Computed values

## Sr3Mn2Cu2Sb4 (P-3m1, trigonal)
r2SCAN with spin–orbit coupling results
orbital moments (spins along c, Mn): 0.010 μB
orbital moments (spins along a, Mn): 0.029 μB

## VRhPt2 (P4/mmm, tetragonal)
r2SCAN with spin–orbit coupling results
orbital moments (spins along c, Rh): 0.038 μB
orbital moments (spins along c, Pt): 0.055 μB
orbital moments (spins along a, V): 0.005 μB
orbital moments (spins along a, Rh): 0.028 μB
orbital moments (spins along a, Pt): 0.052 μB

## Na3FeO3 (P21/c, monoclinic)
r2SCAN with spin–orbit coupling results
orbital moments (spins along b, Fe): 0.016 μB
orbital moments (spins along [301], Fe): 0.016 μB

## ZrMn2 (R-3m, rhombohedral)
r2SCAN with spin–orbit coupling results
orbital moments (spins along c, Zr): -0.014 μB
orbital moments (spins along a, Zr): -0.021 μB

## NiPdCuAu (I-4m2, tetragonal)
r2SCAN with spin–orbit coupling results
orbital moments (spins along [0.18 0 1], Ni): 0.069 μB
orbital moments (spins along [0.18 0 1], Pd): 0.011 μB
orbital moments (spins along [0.18 0 1], Au): 0.016 μB

## Ti3FeCo4 (P4/mmm, tetragonal)
r2SCAN with spin–orbit coupling results
orbital moments (spins along c, Fe): 0.051 μB
orbital moments (spins along a, Fe): 0.052 μB

## Sc3MnPd12 (P4/mmm, tetragonal)
r2SCAN with spin–orbit coupling results
orbital moments (spins along c, Mn): 0.013 μB
orbital moments (spins along a, Mn): 0.013 μB

## RbMnZrSe3 (Cmcm)
r2SCAN with spin–orbit coupling results
orbital moments (spins along b, Mn): 0.026 μB
orbital moments (spins along b, Zr): -0.026 μB
orbital moments (spins along a, Mn): 0.026 μB
orbital moments (spins along a, Zr): -0.023 μB

## Li4MnCl6F (I-4m2, tetragonal)
r2SCAN with spin–orbit coupling results
orbital moments (spins along c, Mn): -0.008 μB
orbital moments (spins along a, Mn): 0.004 μB

## CaMg14CrO16 (Pmmm, orthorhombic)
r2SCAN with spin–orbit coupling results
orbital moments (spins along a, Cr): -0.017 μB

## Fe2Pd8Au (C2/m, monoclinic)
r2SCAN with spin–orbit coupling results
orbital moments (spins along b, Fe): 0.061 μB

## Fe2Ni3Pt2 (C2/m, monoclinic)
r2SCAN with spin–orbit coupling results
orbital moments (spins along [1 0 −0.02], Fe): 0.065 μB
orbital moments (spins along [1 0 −0.02], Pt): 0.086 μB
orbital moments (spins along b, Fe): 0.070 μB
orbital moments (spins along b, Pt): 0.100 μB

## HfMnAl5 (P4/mmm, tetragonal)
r2SCAN with spin–orbit coupling results
orbital moments (spins along c, Mn): 0.029 μB
orbital moments (spins along a, Mn): 0.047 μB

## RbMnBi (P4/nmm, tetragonal)
r2SCAN with spin–orbit coupling results
orbital moments (spins along a, Mn): 0.056 μB

## Cu2TcBr6 (R-3, rhombohedral)
r2SCAN with spin–orbit coupling results
orbital moments (spins along [1 0.55 −0.60], Cu): 0.004 μB
orbital moments (spins along [1 0.55 −0.60], Tc): 0.034 μB
orbital moments (spins along [1 0.55 −0.60], Br): 0.003 μB
orbital moments (spins along [0.06 1 0.02], Cu): 0.002 μB
orbital moments (spins along [0.06 1 0.02], Tc): 0.048 μB
orbital moments (spins along [0.06 1 0.02], Br): 0.002 μB

## TaCoIr (P63/mmc, hexagonal)
r2SCAN with spin–orbit coupling results
orbital moments (spins along c, Co): 0.009 μB

## TlMnIO6 (P312, trigonal)
r2SCAN with spin–orbit coupling results
orbital moments (spins along [0.05 0 1], Mn): -0.015 μB
orbital moments (spins along [1 0 −0.03], Mn): -0.015 μB

## La2MgCrO6 (C2/m, monoclinic)
r2SCAN with spin–orbit coupling results
orbital moments (spins along [−0.30 0 1], Cr): -0.031 μB

## MnZnAl2 (I4/mmm, tetragonal)
r2SCAN with spin–orbit coupling results
orbital moments (spins along c, Mn): 0.015 μB
orbital moments (spins along a, Mn): 0.015 μB

## ZrFeRh4Zn2 (P4/mmm, tetragonal)
r2SCAN with spin–orbit coupling results
orbital moments (spins along c, Fe): 0.058 μB
orbital moments (spins along c, Rh): 0.020 μB
orbital moments (spins along a, Fe): 0.061 μB
orbital moments (spins along a, Rh): 0.018 μB

## Zr12Co5Bi (Immm)
r2SCAN with spin–orbit coupling results
orbital moments (spins along c, Bi): 0.002 μB
orbital moments (spins along b, Bi): 0.003 μB

## NiRhCu (P21/m, monoclinic)
r2SCAN with spin–orbit coupling results
orbital moments (spins along b, Rh): 0.040 μB
orbital moments (spins along b, Cu): 0.002 μB
orbital moments (spins along [1 0 −0.20], Ni): 0.069 μB
orbital moments (spins along [1 0 −0.20], Rh): 0.031 μB
orbital moments (spins along [1 0 −0.20], Cu): 0.002 μB

## MnPd5Al2 (I4/mmm, tetragonal)
r2SCAN with spin–orbit coupling results
orbital moments (spins along c, Mn): 0.014 μB
orbital moments (spins along a, Mn): 0.012 μB

## TiRhIr2Al4 (R-3m)
r2SCAN with spin–orbit coupling results
orbital moments (spins along [0.50 1 −0.21], Ti): 0.017 μB
orbital moments (spins along [0.50 1 −0.21], Ir): -0.006 μB
orbital moments (spins along [0.50 1 0.15], Ti): 0.023 μB
orbital moments (spins along [0.50 1 0.15], Ir): -0.002 μB